According to r²SCAN+D3(BJ), PtNbSe4 [P2/m] has an average Pt-site bond length (6 nearest neighbors) of 2.537 angstrom.

According to r²SCAN+rVV10, ZrPt2S2Se4 [C2/m] has an average Pt-site bond length (6 nearest neighbors) of 2.468 angstrom.